compound & symmetry & system & method & remark & result \\
\hline
In3Ga2P3Sb2 & R3m & +2% uniaxial strain along [1-100] & HSE06 & - & strain energy 2.192 meV atom⁻¹; σ (uniaxial, tension positive) 1.353 GPa \\
ordered GaP0.5As0.25Sb0.25 & #111 & - & LDA & without LO-TO splitting & highest-frequency Γ mode without LO–TO splitting 340 1/cm \\
Ba4AsP11 & P1 & - & PBEsol & - & transverse acoustic velocity vT in polycrystalline form 2.443 km/s; Debye characteristic temperature from elastic data 278.4 K \\
Zn4CsP3 & #123 & -1.2% uniaxial strain along [001] & r²SCAN & - & strain energy 0.451 meV atom⁻¹; σ (uniaxial, tension positive) -0.695 GPa \\
NiTaGe & #189 & - & HSE06 & - & density of states within about 0.2 eV of the Fermi energy 0.410 states/eV per atom \\
ordered MgS0.2Se0.8 & #71 & - & r²SCAN & - & mean atomic volume 19.8 Å³ per atom \\
Al3Ni4Hf & #123 & - & r²SCAN & - & electron-phonon resistivity at 300 K 21.0 μΩ-cm \\
InSc2N3 & #164 & -3.6% biaxial strain in the (0001) plane & PET-MAD-S 1.6 (machine-learned potential) & - & strain energy 47.35 meV atom⁻¹; average in-plane stress (tensile positive) -19.15 GPa \\
ordered Cs0.5Rb0.5AuH3 & #119 & - & r2SCAN+D3(BJ) & doubtful & CBM effective mass 0.43 m₀ \\
TiCd6O8 & #225 & - & LDA+U & doubtful: the gap is so narrow that the bands may be inverted & hole eff. mass (directional harmonic avg.) 0.802 m₀ \\
ZnCdMgO3 & #156 & - & r²SCAN & - & CBM effective mass 0.23 m₀ \\
AlCuAgSc & #216 & - & HSEsol & - & elastic stiffness constant C44 63.05 GPa; νH 0.332; longitudinal sound speed in the polycrystalline material 5.153 km/s; transverse acoustic velocity vT in polycrystalline form 2.583 km/s; Debye characteristic temperature from elastic data 342.5 K \\